HfZrO4 (space group Pc), Mg on Hf's site next to Ta on Hf's site, an ordered alloy, in its lowest form at each charge by HSE06 (remark: the supercell may bias an open shell's anisotropy; not checked against measurements) → lowest principal value of the elastic dipole tensor for q = -2, EF = E_VBM (positive = expansive) -3.2 eV, median eigenvalue of Pij for q = -2 and EF = Ev (positive = lattice expansion) 2.4 eV, largest principal value of the elastic dipole tensor in charge state -2 with the Fermi level at the VBM (positive for lattice expansion) 5.1 eV
bare Cu(111), surface Cu atom (bonded to 9 Cu, and to N of the adsorbate; 0.2 Å above the adsorbate-free surface's top heavy atom) beside intact adsorbed SiMe3(NH2), coverage 1.14 per nm² by RPBE ΔSCF on r2SCAN+rVV10 geometries (remark: its lab check passed, but had no case like this) → binding energy of the Cu 2p3/2 photoemission line (zero at the Fermi level, calibrated using one measured line) 932.50 eV, ΔEB(Cu 2p3/2) relative to the substrate line -0.31 eV
isolated Ag atom on suspended defect-free single-layer 2H-WSe2, strained 4% biaxially in tension by rev-vdW-DF2 on r2SCAN+rVV10 geometries (remark: not checked against measurements) → through-sheet diffusion barrier from where the atom lands 2.54 eV
t-Hf0.75Zr0.25O2:Ca (P42/nmc) with 3.12% Ca on the cation sublattice and 1.56% charge-compensating V_O on the O sublattice, stress-free, one quasi-random Hf23Zr8CaO63 cell by r2SCAN+rVV10 (remark: not checked against measurements) → mean optical dielectric constant 4.79
fluorinated α-Al2O3 (0001) surface with an F coverage of 15.3 nm⁻², reaction Al* + 3 F* + NH3(g) → Al vacancy + AlF2(NH2)(g) + HF(g) at a top Al atom (originally bonded to 3 O and 3 F), 1.37 nm² cell by HSE06-D3(BJ)//r2SCAN+rVV10 (remark: r2SCAN+rVV10 missed its lab check on which materials etch) → ΔE_rxn per atom removed (overall reaction) 5.40 eV
zinc oxide, Cu atom occupying a Zn lattice site, net spin 2 μB at charge +1 and 1 μB at charge 0 by HISS (remark: from an extrapolated curve; such values missed their lab check) → structural relaxation energy of the q = +1 state from the atomic positions of the q = 0 state 0.76 eV, dimensionless Huang–Rhys coupling constant S for the defect relaxing in charge state +1 from its charge 0 geometry 15
cubic molybdenum (space group Im-3m), substitutional-interstitial Cu-O pair (Cu on the Mo site), 108-site supercell, 2.66 Å apart, sharing no host neighbours, O beside 5 Mo by r²SCAN (remark: not checked against measurements; the interaction reaches far, so further shells and periodic images may matter) → Eb (positive if bound) 0.514 eV
α-quartz SiO2(0001) with 9.7 geminal silanols per nm², C atom (in C4H12N, which has no bond to the surface; bonded to 2 H, N and C; one of 2 alike) of reacted HNEt2 (turned into C4H12N (with H from the slab, with no bond to the surface)), coverage 0.70 per nm² by r2SCAN+rVV10 (remark: other products may be lower) → d_C-H 1.09 Å, d_C-N 1.48 Å, carbon–carbon bond length 1.51 Å, vertical offset Δz from the highest non-H atom of the pre-adsorption surface 2.7 Å
a single Y adatom on Rh(111) by RPBE (remark: the same calculation in r2SCAN+rVV10 missed its lab check on barriers) → adatom migration barrier for hopping in the most favourable direction 0.162 eV
(0001) surface of ruthenium with every fcc hollow occupied by one hydrogen atom, C atom (in C8H22N2Si; bonded to 3 H and C; C-C 1.52 Å; one of 5 alike) of reacted SiH2(NHtBu)2 (turned into C8H23N2Si (with H from the slab, on Ru)), coverage 0.63 per nm² by r2SCAN on r2SCAN+rVV10 geometries (remark: other products may be lower; the hole is probably overscreened in this small cell) → net Bader charge of the core-ionized carbon atom, core-hole charge included -1.12 e, adsorbate's uptake of Bader electrons in response to core ionisation (overstates the charge transfer) 0.34
fluorinated monoclinic HfO2(-111) with a surface F density of 18.3 × 10¹⁴ cm⁻², surface Hf atom (bonded to 5 F and 2 O, and to O of the adsorbate; 1.0 Å below the adsorbate-free surface's top heavy atom) beside intact adsorbed SiMe3(OMe), coverage 0.76 per nm² by r2SCAN ΔSCF on r2SCAN+rVV10 geometries (remark: its lab check passed, but had no case like this; the surface is metastable, as it has a lower form; a bond of the surface opens; less sure for a transition metal in a compound) → Hf 4f7/2 BE shift from the substrate line (initial-state part only) 1.67 eV
SiC (space group F-43m), B on Si's site at the C core of the 90° Shockley partial, Burgers vector 1/6⟨112⟩, line along ⟨110⟩, glide plane (111), core structure: glide set, with the double-period reconstruction, one defect per 12.3 Å of line by r²SCAN → shortest bond length of B at the dislocation core in the 0 charge state 1.59 Å, Löwdin charge on B at the dislocation core in charge state 0 0.21 e, Hirshfeld-projected atomic moment of boron at the dislocation core for defect charge 0 0.03 μB, distance of the lowest-energy site from the dislocation core centre, charge state 0 2.4 Å, Voronoi excess volume, before segregation, of its most favourable core site at charge 0 -0.6 %
wurtzite GaN (space group P63mc), F on N's site next to Mn on Ga's site, net spin 4 μB at charge 0 and 5 μB at charge -1 by r²SCAN (remark: one charge is never the lowest (negative U); may be a broken-symmetry spin state; it has rearranged away from the named sites; from an extrapolated curve; such barriers missed their lab check, and real ones can be far lower) → Marcus barrier for conduction-band electron capture by the 0 charge state 0.24 eV, Marcus-theory energy barrier to hole capture, initial charge -1 0.45 eV
amorphous In-Ga-Zn oxide (In:Ga:Zn = 3:2:1), Ga atom (bonded to 4 O; 3.65 Å from the defect) at interstitial H (charge +1; as a hydroxyl; nearest metals Ga at 2.4 Å, Zn at 2.7 Å, In at 2.7 Å, Ga at 2.8 Å and In at 3.2 Å) by HSE06 on r2SCAN geometries (remark: such values missed their lab check; a learned potential made the glass) → C_Q (e²qQ/h) of ⁷¹Ga 13.1 MHz
thermal atomic layer deposition of MoSi2 from MoO2Br2 followed by SiH3CH3 on the Si-terminated (112) surface of tetragonal MoSi2, doses: 10 Pa for 2 s then 100 Pa for 10 s, with 5 s purges by a mean-field microkinetic model on optB88-vdW//rev-vdW-DF2 (worse than guessing on published processes) (remark: this model missed its lab check; some by-products' volatility is assumed; saturation is unsure, as dense layers rebuild the surface; no growth of MoSi2, with solid C favoured; that may be false, as this functional puts deposition too far uphill) → net growth per cycle (GPC) of Si at 300 °C 0.014 atoms/nm²
amorphous In-Zn-O with In:Zn = 1:2, Zn atom (bonded to 4 O at 1.90 to 2.06 Å), defect-free, quenched sample 4 by r2SCAN with semicore states (remark: such values missed their lab check; a learned potential made the glass) → C_Q(⁶⁷Zn) -19.0 MHz
Ge(100)-(2×1), with one H on each dimer atom, etch step (*Ge)2(*GeH)Ge• + CH3F(g) → (*Ge)2(*GeH)GeF + CH3(g) (the dangling bond taking F from CH3F), 1.28 nm² cell by r2SCAN+rVV10 → change in surface-normal dipole per cell at the TS vs. the pre-reaction surface (outward positive) 0.22 e Å, net charge on the reacting Ge atom at the transition state from Hirshfeld population analysis 0.11 e, net charge on the reacting C atom at the transition state from Hirshfeld population analysis -0.03 e, net charge on the reacting F atom at the transition state from Hirshfeld population analysis -0.17 e, outward surface dipole change per cell from before to after the step, with any gas-phase product removed -0.20 e Å
amorphous-phase GeS2, one Xe atom, at one cell's lowest site, centred 3.81 Å from the nearest atom of the undisturbed glass, closest contact Xe to S 3.88 Å, at rest by r2SCAN+rVV10 (remark: a learned potential made the glass) → maximum guest harmonic frequency in the frozen-host approximation 40 1/cm, ω_harm of the guest (2nd highest mode, fixed host) 30 1/cm, 3rd highest harmonic frequency from the guest-only partial Hessian 30 1/cm
one H2S molecule on unsupported graphene containing a single-hexagon pore of six vacant sites by RPBE-D3(0) on r2SCAN+rVV10 geometries (remark: r2SCAN+rVV10 missed its lab check on the few such cases measured; the molecule can also react with the sheet) → adsorption energy at the physisorption minimum (negative for binding) -0.268 eV
F-doped amorphous In-Zn-O (one F_O, In:Zn = 1:3), at an O site originally bonded to Zn at 1.99 Å, Zn at 2.02 Å, In at 2.13 Å, In at 2.30 Å, Fermi level at the conduction band minimum, against ½F2 and ½O2 by DD-PBE0 (remark: a learned potential made the glass; not checked against measurements; one site in one model; includes a lasting rearrangement of the glass) → formation energy in charge state +1 -1.07 eV
amorphous In-Ga oxide (In:Ga = 1:1), O atom (bonded to 2 In and 1 Ga at 1.84 to 2.14 Å), defect-free, quenched sample 7 by LAK on r2SCAN geometries (remark: such values missed their lab check; a learned potential made the glass) → ¹⁷O QCC (C_Q) 4.83 MHz
bare Re(0001) surface, ordered monolayer of the amine C8H19N (R-NH2 → RNH2*, R = octyl), 5.08 molecules per nm², 1 per cell by rev-vdW-DF2 → n(gauche) for the tail bonds 0 per cell, average number of molecule–surface bonds 1 per molecule, N–Re adsorption bond length (N of the molecule, Re of the surface) 2.32 Å
silicon, Zn on a lattice site paired with a Li interstitial defect, charge 0, nearly C3v symmetry, atom: the defect's Li, with 1 Zn and 9 Si as neighbours by RPBE at r2SCAN's lattice → ωE (stiffest axis, all other atoms clamped, 64-site cell, 1 k-point) 422 1/cm
Ir(EtCp)(CO)2 adsorbed on Ir(111) precovered with 1.9 (EtCp) per nm², 1.61 nm² cell by rev-vdW-DF2 (remark: an adsorbate's ring lies on the surface, and has nearly left its metal) → shortest bond from adsorbate Ir to surface Ir 2.58 Å, d_min(C–Ir), adsorbate C to surface Ir 1.97 Å, longest intra-adsorbate C-C bond length 1.54 Å, max. Ir-C bond length (adsorbate) 2.15 Å, max. C-O bond length (adsorbate) 1.20 Å
reaction Co(iPr-amd)2* → Co(CH3CH(CH2)NC(CH3)NCH(CH3)CH3)(iPr-amd)* + H* on Co/Si-terminated CoSi(100) precovered with 2.6 CH3 per nm², 1.56 nm² cell, iPr-amd: N,N'-diisopropylacetamidinate by RPBE//rev-vdW-DF2 (remark: the clean surface was searched harder than the layer; may be bound too weakly, as this method favours another spin) → transition-state destabilization relative to the clean surface, both energies referenced to the gas (positive = less stable) 2.07 eV
P-4m2 GaAlAs2 with 3.4×10²⁰ Se atoms/cm³ occupying 1.56% of the As positions, ordered alloy, periodic array of neutral dopants, at the undoped r2SCAN lattice, no spin-orbit coupling by TASK on r2SCAN geometries (remark: not checked against measurements) → M_rms·V_cell for dopant scattering of electrons (q = 1.11 Å⁻¹, states 0.00 eV from Ec) 88 eV Å³
amorphous In-Zn-O with In:Zn = 5:1, O atom (neighbours In at 2.07 Å (which has 5 O), In at 2.10 Å (5 O), In at 2.12 Å (6 O), Zn at 2.19 Å (4 O)), defect-free, quenched sample 4, 1 eV broadening, energy scale calibrated to ZnO's measured peak by LAK with a full core hole on r2SCAN geometries (remark: such values missed their lab check; a learned potential made the glass) → X-ray absorption onset E_onset at the O K edge (0.25 Mb criterion) 531.79 eV, O K-edge XAS centroid (528–548 eV) 538.58 eV, oxygen K-edge absorption peak energy (1st of 2 peaks) 533.7 eV, O K-edge absorption peak energy (2nd of 2 peaks) 539.3 eV
amorphous oxide with a metal composition of In:Ga:Zn = 1:1:2, O atom (bonded to 2 In and 2 Zn; 2.61 Å from the defect) at an O vacancy holding one H (charge +1; as H on metal; the missing O was bonded to 1 In and 2 Zn; nearest metals Zn at 1.9 Å, Zn at 1.9 Å, In at 2.8 Å, Ga at 3.2 Å and Ga at 3.4 Å) by r²SCAN (remark: not checked against measurements; a learned potential made the glass; without the cell's charged background, about 0.2 eV higher per unit of positive charge; with the core hole its sign may differ) → initial-state O 1s binding energy relative to the average for oxygen in the defect-free film -0.19 eV, initial-state contribution to the O 1s binding energy shift, referenced to the same atom with no defect present -0.01 eV
amorphous Ga-Zn oxide (Ga:Zn = 1:2), O atom (of a hydroxyl; neighbours Zn at 2.08 Å (which has 4 O), Zn at 2.21 Å (3 O), Zn at 2.24 Å (5 O); H at 0.969 Å; 0.97 Å from the defect) at interstitial H (charge -1; as a hydroxyl; nearest metals Zn at 2.3 Å, Zn at 2.4 Å, Zn at 2.6 Å, Zn at 2.7 Å and Ga at 3.0 Å) by r²SCAN (remark: such values missed their lab check; a learned potential made the glass; metals trap two of the electrons, and in HSE06 such forms are almost never as stable as charge +1; includes a lasting rearrangement of the glass) → ¹⁷O QCC (C_Q) -6.62 MHz, asymmetry parameter η of the electric field gradient tensor 0.24
Ti-doped orthorhombic Pbcn HfO2 with 12.5% of cation sites doped, clamped to the polar phase's (111) plane at +2% biaxial strain, in its own lowest orientation, one quasi-random Hf28Ti4O64 cell by r²SCAN (remark: not checked against measurements) → calculated bandgap energy (counting any defect levels) 3.68 eV
hydroxylated bixbyite In2O3(111) (3.4 bridging OH nm⁻²), reaction O-SnBr3* + H2O → O-SnBr2(OH)* + HBr (co-reactant's ligand exchange; following O-H* + SnBr4 → O-SnBr3* + HBr; the grafted Sn is bonded to one O and one OH of the surface), 1.78 nm² cell by transition-state theory on rev-vdW-DF2//r2SCAN+rVV10 (remark: r2SCAN+rVV10 missed its lab check on barriers; a higher saddle may lie on the way; a lower path may exist; the barrier may be largely the molecule's release from another site; the products lie above the transition state) → common logarithm of the barrier-crossing frequency per free site, in s⁻¹, from the gas at 1 Torr and 200 °C -1.9, common logarithm of the barrier-crossing frequency per free site, in s⁻¹, from the gas at 1 Torr and 300 °C -1.0, common logarithm of the barrier-crossing frequency per free site, in s⁻¹, from the gas at 1 Torr and 400 °C -0.3, log10 of the surface reaction rate constant in s⁻¹, starting from the adsorbed state, at 100 °C -4.0, log10 of the surface reaction rate constant in s⁻¹, starting from the adsorbed state, at 200 °C -0.2, log10 of the surface reaction rate constant in s⁻¹, starting from the adsorbed state, at 300 °C 2.2
rutile TiO2 (space group P42/mnm), Pt on Ti's site, charge +1, spin 1/2, about C1 symmetry, nucleus: O with 1 Pt at 1.90 Å and 2 Ti at 2.12 to 2.15 Å, with the most spin by HSE06 → smallest-magnitude principal value of the ¹⁷O hyperfine tensor 40.0 MHz, oxygen-17 hyperfine interaction tensor eigenvalue with the middle absolute value 42.7 MHz, principal component of A(¹⁷O) with the largest absolute value -211 MHz, core contribution to the ¹⁷O Fermi contact term 73.7 MHz